First-principles data

crystal	symmetry	system	theory	remark	result
Mo6RhGa	Pm-3	-	TM	-	density of electronic states g(E) within roughly 0.4 eV on either side of the Fermi level 0.903 states/eV per atom
MnCoN2	P-4m2	superlattice period 4 + 4	optB86b-vdW	-	density of electronic states g(E) within roughly 0.4 eV on either side of the Fermi level 0.783 states/eV per atom
Sr2LiCuP2	Pmm2	superlattice period 1 + 1	HSE06	-	bulk modulus 55 GPa
Ti3Mn3O	P31m	superlattice period 1 + 1	r2SCAN	-	density of electronic states g(E) within roughly 0.4 eV on either side of the Fermi level 0.646 states/eV per atom; electron spin polarization in an energy window around EF -5.11 %; highest spin moment of any atom 3.371 μ_B
MoNi3	P6_3/mmc	-	HSE06	-	density of electronic states g(E) within roughly 0.4 eV on either side of the Fermi level 0.659 states/eV per atom
AgCuGa2Se2Te2	C2	-	PBEsol	doubtful: the gap is so narrow that the bands may be crossed or inverted	calculated band gap 0.13 eV
Ti4AlGaO2	P-6m2	1 + 1 superlattice	LDA	doubtful: it includes the strain energy of another functional's geometry	formation energy -1.73 eV atom⁻¹
ZrPtSi2	Cmcm	-	HSEsol	-	volume 16.0 A^3/atom
Rh2PtTi2Al2	R3m	superlattice period 1 + 1	PBEsol	-	hole eff. mass (directional harmonic avg.) 1.013 m_e; isotropic shear modulus μ (Hill approximation) 91.53 GPa; Young's modulus (Voigt–Reuss–Hill average) 235.0 GPa; highest phonon frequency at q = 0 for the cell used in the calculation 339.0 cm^-1; VRH Poisson's ratio 0.284; polycrystalline longitudinal sound velocity 5.961 km/s
ordered MnRhCoAl0.5Ga0.5	P-4m2	superlattice period 1 + 1	LDA	-	volume 11.9 A^3/atom
Rh4Co2Al3Pt3	Cmmm	superlattice period 2 + 2	PBEsol	-	calculated band gap 0.00 eV
Y2FeAu	P4/mmm	-	LDA (VWN)	doubtful	highest spin moment of any atom 0.000 μ_B